Relaxed structures from a DFT study of interstitial O near the interface of Al2O3 on Al0.25Ga0.75N(0001)

They can include metastable forms and reference structures, such as a clean host or a free molecule. Learned potentials proposed many of the starting structures, and made any amorphous part.

A periodic cell (Al142Ga112H8N150O159, charge -1, net moment 1 μB), relaxed in HSE06:
571
Lattice="11.037 11.47 0 -11.92 11.47 0 -0.3357 -0.4538 23.5157" pbc="T T T"
N -8.431 12.357 0.016
N 3.047 12.357 0.021
N -6.345 14.651 0.046
N 5.131 14.65 0.05
N 2.527 3.999 0.119
N -0.531 4.796 0.11
N -3.64 5.495 0.073
N 0.798 10.094 0.066
N 2.085 15.471 0.126
N -0.971 16.267 0.119
N -4.078 16.967 0.074
N 0.359 21.563 0.065
N 0.353 1.683 0.201
N 4.71 6.292 0.204
N -4.562 8.595 0.189
N 6.919 8.595 0.192
N -0.088 13.155 0.207
N -3.198 13.87 0.158
N 8.278 13.869 0.156
N 4.265 17.763 0.209
N 1.733 7.083 0.28
N -1.441 7.846 0.322
N -7.533 9.332 0.254
N 3.947 9.332 0.259
N -2.367 10.923 0.327
N 9.111 10.923 0.33
N -5.387 11.635 0.321
N 6.09 11.634 0.325
N 1.291 18.553 0.286
N -1.881 19.316 0.331
Ga -1.006 3.008 0.748
Al -6.75 12.931 0.727
Al 4.728 12.929 0.733
Ga 1.739 13.65 0.728
Ga -9.74 13.65 0.722
Ga -4.575 15.191 0.69
Ga 6.902 15.189 0.69
Ga 1.218 5.256 0.8
Ga -1.91 6.002 0.804
Ga -4.944 6.766 0.782
Al 3.485 7.575 0.846
Ga 0.352 8.353 0.85
Ga -8.915 10.626 0.759
Ga 2.563 10.624 0.761
Ga -0.526 11.34 0.809
Ga -1.447 14.479 0.756
Ga -7.603 15.936 0.765
Ga 3.875 15.936 0.771
Ga 0.777 16.726 0.809
Ga -2.351 17.472 0.812
Ga -5.385 18.235 0.783
Al 3.042 19.047 0.849
Ga -0.968 22.81 0.808
Ga -2.815 9.094 0.897
Ga 8.663 9.094 0.902
Al -5.817 9.838 0.863
Al 5.662 9.836 0.868
Al -3.64 12.19 0.883
Al 7.837 12.189 0.883
Ga -0.089 19.825 0.855
N -0.973 2.968 2.701
N 4.308 4.49 2.724
N -4.964 6.799 2.737
N 6.515 6.797 2.737
N 3.391 7.559 2.732
N -5.826 9.891 2.749
N -8.935 10.666 2.72
N 2.544 10.667 2.723
N 10.94 11.367 2.749
N -6.756 12.863 2.671
N 4.721 12.862 2.677
N -9.775 13.636 2.697
N 1.705 13.638 2.704
N -1.412 14.44 2.71
N -4.529 15.196 2.689
N 6.947 15.195 2.689
N 3.866 15.96 2.731
N 2.949 19.03 2.736
N 1.231 5.302 2.753
N -1.876 6.014 2.759
N 0.385 8.307 2.79
N -2.761 9.09 2.814
N 8.716 9.087 2.818
N 5.652 9.888 2.753
N -0.537 11.37 2.752
N -3.685 12.152 2.762
N 7.791 12.15 2.761
N 0.79 16.771 2.763
N -2.316 17.482 2.767
N -0.056 19.776 2.797
Ga 0.355 1.695 3.347
Ga 2.541 3.975 3.339
Ga -7.618 9.366 3.348
Al 6.053 11.65 3.341
Al -5.425 11.654 3.339
Al -8.483 12.399 3.332
Al 2.993 12.398 3.34
Ga -6.289 14.663 3.319
Ga 5.189 14.662 3.322
Ga 2.1 15.444 3.348
Ga -0.538 4.746 3.374
Ga -3.655 5.502 3.355
Ga 4.744 6.282 3.352
Al 1.675 7.044 3.371
Ga -1.416 7.805 3.381
Ga -4.532 8.578 3.405
Ga 6.945 8.574 3.41
Ga 3.859 9.362 3.351
Ga 0.802 10.113 3.399
Ga -2.322 10.888 3.393
Ga 9.155 10.886 3.393
Ga -0.084 13.167 3.357
Ga -3.194 13.946 3.357
Ga 8.285 13.944 3.351
Ga -0.979 16.216 3.385
Ga -4.098 16.971 3.363
Ga 4.303 17.753 3.354
Al 1.233 18.513 3.377
Ga -1.86 19.274 3.386
Ga 0.36 21.585 3.397
N -5.405 11.647 5.239
N 6.071 11.641 5.241
N -8.519 12.36 5.246
N 0.299 1.714 5.301
N -2.707 2.47 5.309
N 2.534 3.97 5.287
N -0.564 4.701 5.329
N -3.677 5.541 5.308
N -6.691 6.311 5.311
N 4.786 6.311 5.306
N 1.659 7.034 5.267
N -1.448 7.834 5.331
N -7.645 9.383 5.298
N 3.831 9.379 5.301
N -10.661 10.122 5.342
N 0.819 10.122 5.344
N -2.311 10.836 5.345
N 9.163 10.831 5.345
N 2.956 12.362 5.257
N -0.136 13.189 5.314
N -3.145 13.945 5.315
N -6.282 14.681 5.274
N 5.195 14.68 5.28
N 2.095 15.443 5.3
N -1.001 16.174 5.345
N -4.118 17.008 5.316
N 1.217 18.501 5.276
N -1.893 19.302 5.337
N -4.496 8.559 5.355
N 6.979 8.553 5.36
Ga 2.086 2.182 5.927
Al -0.984 2.952 5.938
Ga -4.071 3.73 5.916
Ga 4.312 4.502 5.886
Ga 1.211 5.252 5.936
Ga -1.882 6.022 5.917
Al -4.955 6.803 5.909
Al 6.518 6.797 5.92
Ga -8.056 7.579 5.916
Ga 3.421 7.572 5.924
Ga 0.344 8.32 5.94
Al -2.749 9.081 5.929
Al 8.724 9.078 5.935
Ga -5.852 9.868 5.913
Ga 5.623 9.859 5.918
Al -8.934 10.628 5.921
Al 2.545 10.624 5.928
Ga -3.641 12.148 5.924
Ga 7.835 12.144 5.923
Ga -6.751 12.9 5.902
Ga 4.727 12.893 5.902
Ga 1.649 13.658 5.947
Al -1.424 14.424 5.95
Ga -4.517 15.199 5.928
Ga 3.872 15.973 5.892
Ga -2.327 17.49 5.93
Ga -0.102 19.793 5.938
Ga -0.099 -0.087 5.959
Ga -0.535 11.384 5.962
Ga 0.773 16.72 5.953
N -0.992 2.896 7.845
N 4.254 4.489 7.816
N -4.952 6.804 7.797
N 6.519 6.792 7.805
N -2.73 9.094 7.823
N 8.741 9.088 7.829
N -8.918 10.6 7.82
N 2.563 10.599 7.828
N 3.823 15.962 7.833
N -0.07 -0.063 7.914
N 2.043 2.204 7.89
N -4.049 3.697 7.867
N 1.232 5.224 7.897
N -1.871 6.008 7.855
N -8.051 7.618 7.868
N 3.424 7.609 7.875
N 0.345 8.307 7.889
N -5.898 9.876 7.859
N 5.576 9.865 7.862
N -0.499 11.414 7.917
N -3.639 12.171 7.88
N 7.833 12.167 7.88
N -6.766 12.918 7.851
N 4.713 12.91 7.852
N 1.614 13.693 7.925
N -1.426 14.371 7.86
N -4.495 15.163 7.879
N 0.804 16.692 7.929
N -2.313 17.474 7.871
N -0.101 19.779 7.886
Al 2.547 3.956 8.441
Ga -6.724 6.295 8.416
Ga 4.743 6.276 8.444
Ga -4.521 8.618 8.435
Ga 6.948 8.601 8.45
Ga 5.18 14.7 8.44
Al 0.318 1.681 8.528
Al -2.739 2.441 8.454
Ga -0.579 4.712 8.497
Ga -3.642 5.52 8.468
Ga 1.673 7.034 8.52
Ga -1.425 7.786 8.504
Al -7.626 9.377 8.465
Al 3.849 9.363 8.478
Ga -10.676 10.091 8.533
Ga 0.806 10.085 8.54
Ga -2.286 10.882 8.494
Ga 9.183 10.876 8.5
Ga 6.051 11.649 8.501
Ga -5.424 11.666 8.501
Ga -8.53 12.389 8.501
Ga 2.951 12.383 8.511
Al -0.115 13.154 8.543
Al -3.18 13.913 8.466
Ga -6.317 14.715 8.465
Al 2.126 15.436 8.48
Ga -1.021 16.183 8.51
Ga -4.093 16.984 8.486
Ga 1.232 18.52 8.508
Ga -1.872 19.257 8.509
N -2.72 2.458 10.336
N 2.594 3.935 10.3
N -6.713 6.276 10.336
N -3.141 13.927 10.344
N -3.675 5.535 10.417
N 4.753 6.258 10.354
N -1.423 7.752 10.449
N -4.543 8.699 10.369
N 6.928 8.68 10.376
N -7.627 9.411 10.361
N 3.846 9.401 10.372
N -2.256 10.875 10.433
N 9.204 10.873 10.445
N 5.156 14.736 10.376
N -6.344 14.757 10.394
N 2.208 15.448 10.392
N -4.114 16.992 10.434
N 0.283 1.667 10.478
N -0.627 4.685 10.453
N 1.683 7 10.496
N -10.632 10.041 10.498
N 0.85 10.033 10.505
N -5.46 11.679 10.459
N 6.012 11.663 10.459
N -8.551 12.354 10.47
N 2.926 12.355 10.481
N -0.133 13.147 10.494
N -1.046 16.165 10.482
N 1.248 18.496 10.481
N -1.863 19.224 10.456
Ga -4.078 3.713 10.913
Ga 1.236 5.156 10.91
Ga -4.532 15.172 10.943
Ga 0.789 16.668 10.892
Ga 2.072 2.223 11.021
Al -1.038 2.923 11.026
Ga 6.478 6.83 11.004
Ga -4.976 6.869 10.96
Ga -7.986 7.598 10.967
Ga 3.49 7.574 10.998
Ga -2.73 9.106 10.991
Ga 8.732 9.096 11.003
Al -5.887 9.913 10.982
Al 5.587 9.891 10.997
Ga -6.797 12.997 11.02
Ga 4.684 12.974 11.025
Al -1.461 14.395 11.042
Al 3.939 16.029 10.988
Al 4.322 4.565 11.117
Ga 0.337 8.238 11.146
Al -8.926 10.601 11.105
Al 2.554 10.59 11.114
Ga -3.635 12.148 11.063
Ga 7.829 12.146 11.057
Ga 1.647 13.694 11.062
Ga -0.107 19.725 11.143
Ga -1.938 6 11.171
Ga -11.988 11.285 11.173
Ga -0.499 11.279 11.18
Ga -2.392 17.477 11.176
O 3.356 4.748 12.624
H -3.569 12.074 12.598
H 7.851 12.173 12.597
O 0.9 4.954 12.723
O -4.881 7.362 12.723
O 6.634 7.424 12.726
O -6.151 9.915 12.721
O 5.334 9.931 12.737
O -4.463 14.698 12.745
O 6.895 14.848 12.75
O 0.727 16.469 12.726
O -7.605 7.484 12.77
O 3.914 7.511 12.785
O -2.411 8.978 12.816
O -7.131 13.542 12.835
O 4.314 13.489 12.846
O 4.292 16.232 12.756
O -6.525 16.372 12.816
O -2.823 20.448 12.824
O -1.099 2.926 12.86
O -8.88 10.793 12.899
O 2.592 10.798 12.91
O -1.459 14.437 12.874
O 1.864 2.357 12.969
O -2.479 6.132 13.008
O 0.221 7.887 13.046
O -0.236 10.741 12.995
O 1.464 13.9 12.991
O -2.909 17.599 13.013
O -0.672 22.224 12.986
O -0.19 19.363 13.052
Al 0.514 3.442 13.624
Al -3.324 7.67 13.553
Al -6.083 14.841 13.647
Al 5.259 14.856 13.63
Al -3.743 19.147 13.569
Al -6.161 8.309 13.69
Al 5.315 8.295 13.704
Al 0.112 15.026 13.664
Al -2.73 2.862 13.763
Al 3.994 5.992 13.752
Al 0.813 6.366 13.789
Al 4.171 10.747 13.84
Al -7.308 10.761 13.828
Al -3.074 14.3 13.777
Al 3.554 17.518 13.796
Al 0.404 17.855 13.785
Al -0.898 9.204 13.932
Al -8.549 13.72 13.935
Al -1.322 20.698 13.938
Al 2.909 13.62 13.985
Al 1.155 11.149 14.192
Al -10.316 11.204 14.17
O -3.172 12.733 14.632
O 8.258 12.759 14.63
O -0.794 16.863 14.613
O -0.396 5.533 14.73
O 2.37 6.222 14.663
O 1.974 17.645 14.655
Al -2.165 5.743 14.802
O -4.523 8.578 14.755
O 6.976 8.571 14.776
O -6.334 11.876 14.804
O 5.119 11.883 14.823
O -7.68 15.025 14.841
Al -2.579 17.192 14.791
O -6.376 6.793 14.91
O 5.078 6.8 14.922
O -7.24 9.324 14.858
O 4.245 9.329 14.879
O -8.778 12.216 14.95
O 3.729 14.986 14.852
O -1.959 7.644 15.006
O 2.683 12.149 14.996
O -2.326 19.083 14.998
O 0.447 0.833 15.053
O -2.438 3.983 15.051
O 0.757 9.655 15.133
O -1.975 10.195 15.12
O 9.492 10.205 15.12
O 0.033 12.274 15.081
O -5.145 14.364 15.118
O 6.277 14.389 15.084
O -2.843 15.435 15.065
O 0.325 21.168 15.124
Al -1.712 11.907 15.278
Al 9.736 11.926 15.258
O 0.787 3.383 15.372
Al -4.83 12.542 15.439
Al 6.619 12.558 15.442
O 0.408 14.831 15.403
O -3.967 5.859 15.546
O -4.384 17.323 15.54
Al -3.449 9.534 15.829
Al 8.022 9.544 15.852
Al 6.493 7.23 15.991
Al -4.974 7.254 16.006
Al -3.965 4.148 16.192
Al -4.38 15.616 16.199
Al -7.384 12.249 16.328
Al -0.562 16.216 16.33
Al -0.136 4.777 16.351
Al 2.339 6.345 16.423
O -4.175 11.008 16.408
O 7.291 11.019 16.414
Al 4.09 12.218 16.361
Al 1.918 17.819 16.426
Al 0.545 1.956 16.548
Al -7.454 9.042 16.546
Al 4.027 9.02 16.558
Al 0.127 13.409 16.567
Al 3.92 15.325 16.594
Al -7.532 15.355 16.579
O -8.969 8.107 16.724
O -1.16 1.286 16.783
O 2.506 8.1 16.757
Al 0.991 9.118 16.784
O -1.58 12.747 16.799
O -2.165 17.172 16.837
Al 0.555 20.605 16.766
O -1.761 5.719 16.879
Al -1.862 7.492 16.933
O 0.316 17.59 16.903
Al -2.273 18.951 16.911
O 0.773 6.081 17.025
O -3.516 8.192 17.004
O -5.751 12.793 17.032
O 5.724 12.808 17.042
O -3.919 19.658 17.002
O 3.384 13.73 17.141
O -8.08 13.757 17.124
O -6.182 7.953 17.219
O 5.317 7.952 17.231
O -5.957 15.892 17.244
O 5.495 15.881 17.24
O 3.301 5.128 17.289
O -0.671 8.774 17.311
O -7.528 10.677 17.282
O 3.963 10.658 17.308
O 2.842 16.585 17.291
O -1.098 20.246 17.301
O -0.212 3.417 17.554
O -0.637 14.884 17.559
O -2.984 3.7 17.677
O -3.404 15.177 17.684
Al -4.741 11.749 17.927
Al 6.735 11.758 17.935
Al -1.858 2.387 17.956
O -10.402 12.811 17.982
O 1.08 12.808 18.019
Al -2.291 13.854 17.96
O -9.906 9.818 18.36
O 1.572 9.815 18.371
Al -2.405 5.247 18.578
O -3.422 12.575 18.649
Al -2.828 16.723 18.57
O 8.056 12.577 18.658
Al -8.648 13.717 18.794
Al 2.818 13.703 18.815
O -1.752 7.156 18.908
Al -6.418 7.591 18.941
Al 5.071 7.588 18.948
O -2.183 18.595 18.878
Al -1.202 9.194 18.997
Al -1.633 20.682 18.974
O -5.576 10.703 19.08
O 5.913 10.709 19.094
Al -10.394 11.401 19.092
Al 1.079 11.387 19.114
Al -6.022 16.021 19.06
Al 5.444 16.019 19.057
O 2.11 3.599 19.21
Al 2.933 5.229 19.235
O -2.795 10.024 19.23
O 8.694 10.023 19.233
Al -7.398 10.581 19.197
Al 4.092 10.574 19.216
O -0.632 10.918 19.194
O 1.667 15.069 19.221
Al 2.486 16.696 19.246
O -1.068 22.401 19.177
Al 0.281 3.374 19.332
O 4.659 5.925 19.317
O -7.739 8.743 19.261
O 3.751 8.739 19.278
Al -0.16 14.837 19.342
O 4.207 17.397 19.307
O 1.709 6.575 19.411
O 1.251 18.044 19.369
O -0.914 2.067 19.486
O -0.841 4.849 19.512
Al 1.956 8.376 19.537
O -8.524 12.008 19.462
O 2.963 11.998 19.482
O -1.357 13.533 19.491
O -7.128 14.668 19.534
O 4.341 14.669 19.538
O -1.269 16.317 19.511
Al 1.504 19.849 19.526
O -3.956 5.121 19.585
Al -2.072 11.859 19.57
Al 9.412 11.866 19.571
O -4.382 16.593 19.586
Al -0.166 6.58 19.689
Al -4.373 9.603 19.725
Al 7.115 9.603 19.728
Al -0.616 18.051 19.698
O -4.995 8.015 19.811
O 6.494 8.016 19.818
O 0.135 8.439 19.969
O -0.317 19.91 19.96
O -10.337 11.131 21.016
O 1.143 11.132 21.027
O 0.549 3.534 21.216
O 3.054 5.029 21.177
O -7.499 10.537 21.186
O 3.991 10.538 21.2
O -5.209 13.475 21.23
O 6.266 13.479 21.229
O 0.105 14.999 21.226
O 2.599 16.511 21.18
O -9.431 8.597 21.347
O -2.636 11.999 21.295
O 8.848 12.001 21.297
O 2.055 8.605 21.358
O -8.514 13.672 21.433
O 2.961 13.676 21.437
Al -6.699 14.329 21.415
Al 4.776 14.329 21.421
O -6.125 16.15 21.428
O 5.342 16.152 21.431
O -2.551 3.768 21.48
Al -3.898 5.044 21.524
O -0.66 6.292 21.46
O -4.253 9.674 21.498
O 7.233 9.675 21.5
Al -8.74 11.849 21.546
O -2.987 15.237 21.484
Al -4.331 16.516 21.52
O -1.103 17.763 21.464
O -3.47 6.841 21.612
O -6.664 7.561 21.604
O 4.822 7.56 21.608
O -1.463 9.197 21.62
Al 0.476 9.521 21.629
Al 2.743 11.847 21.551
O -3.904 18.314 21.615
O -1.898 20.669 21.63
Al 0.033 20.994 21.628
Al 2.241 3.555 21.749
Al -0.889 4.47 21.703
Al -1.329 15.939 21.713
Al 4.468 5.813 21.85
Al -4.862 7.991 21.758
Al 6.622 7.993 21.761
Al -3.593 13.51 21.778
Al 7.883 13.51 21.776
Al 1.796 15.028 21.756
Al -7.811 8.931 21.902
Al 3.675 8.929 21.908
Al 4.019 17.286 21.857
Al -1.855 7.458 22.007
Al -2.739 10.393 22.022
Al 8.744 10.395 22.025
Al -2.294 18.932 22.019
H 0.011 1.206 22.698
H -0.429 12.68 22.704
H 1.367 6.654 22.777
H -5.694 11.161 22.813
H 5.779 11.158 22.817
H 0.922 18.122 22.783
